According to r2SCAN+rVV10, the band of the free N-H stretch of hydrogen-bonded NH2 bonded to Hf and Si (one mode per cell) at the reacting site after the step N-HfCl3* + NH3 → N-HfCl2(NH2)* + HCl (earlier: HfCl4 binds at N-H and loses Cl as HCl) on β-Si3N4(0001) surface terminated with 6.0 NH2 and 6.0 NH per nm² (computational cell 1.5 nm² in area) (remark: such values missed their lab check in r2SCAN+rVV10; the product may have lower forms) has a harmonic vibrational frequency of 3448 cm^-1 and a harmonic frequency ω of the deuterated analog (D for H) of 2524 cm^-1.
According to HSE06 on r2SCAN geometries, an In atom (bonded to 6 O at 2.13 to 2.37 Å) in InGaZnO4 (amorphous, low density, 5.24 g/cm³) (pristine, quenched model 8) (remark: such values missed their lab check, which had only other elements; a learned potential made the glass) has a ¹¹⁵In quadrupolar coupling constant C_Q of 146 MHz.
According to PBEsol ΔSCF on r2SCAN+rVV10 geometries, a C atom (in C3H10NOSi; bonded to 3 H and N; one of 2 alike) of the adsorbed product of the step O-SiMe2(NMe2)* + H2O → O-SiMe(NMe2)(OH)* + CH4 (earlier: SiMe2(NMe2)2 binds at O-H and loses NMe2 as HNMe2) on α-cristobalite SiO2(101) with 4.9 Q³ silanols/nm² (adsorption density 0.61 nm⁻²) (remark: not checked against measurements; the product may have lower forms) has a ΔBE(C 1s) relative to C bonded to 3 H and 1 N in Me2Si(NMe2)2(g) of 0.04 eV.
According to transition-state theory on r2SCAN+rVV10, the reaction OH* → O* + H* (ligand's decomposition on a metal; following H2O → OH* + H) on bare Ir(111) (1.02 nm² cell) has a log10 of the rate coefficient for crossing the barrier, in s⁻¹, at 100 °C of 1.3, a log10 of the rate coefficient for crossing the barrier, in s⁻¹, at 200 °C of 3.7, a log10 of the rate coefficient for crossing the barrier, in s⁻¹, at 300 °C of 5.4 and a log10 of the rate coefficient for crossing the barrier, in s⁻¹, at 400 °C of 6.5.